Compound  Space group  Case  Theory  Mean NN distance [angstrom]  Separation of the film's two opposite outermost atomic planes [angstrom]  Minimum distance between any two atoms [angstrom]
CoZrP2  P4/nmm  (100) surface, 7.2 Å film  DFT-PBE  2.379  5.630  2.130
(10-10) GaAl5N6 surface  P31m, trigonal  9.4 Å film  DFT-PBEsol  1.849  7.919  1.789
(010) CoNiGeSi surface  Pmc21, orthorhombic  5.8 Å film  DFT-PBEsol  2.243  4.494  2.211
(010) W3Re surface  Immm, orthorhombic  6.6 Å film  DFT (r2SCAN)  2.671  4.377  2.608
(001) monoclinic wolframite ScNbO4 surface  -  7.6 Å film  DFT (r2SCAN)  1.918  6.740  1.817
(010) PtPd3Ni2Si3 surface  Amm2, orthorhombic  15.8 Å film  DFT-PBEsol  2.340  14.64  2.268
Cu3Al2  C2/m  (001) surface, 10.3 Å film  DFT-PBEsol  2.453  7.996  2.392
FeCo2  P-3m1  (11-20) surface, 6.2 Å film  DFT-PBEsol  2.379  4.984  2.332
Li2SnN2  P-3m1  (10-11) surface, 10.1 Å film  DFT-PBE  2.107  9.421  2.037
(110) TiMoRe2 surface  Fm-3m, cubic  4.4 Å film  DFT-PBE  2.551  2.338  2.532
(001) columbite-type SnO2 surface  -  5.3 Å film  DFT-PBE  2.025  4.426  1.997
(110) thortveitite-type In2Si2O7 surface  -  5.2 Å film  DFT-PBEsol  1.725  4.205  1.638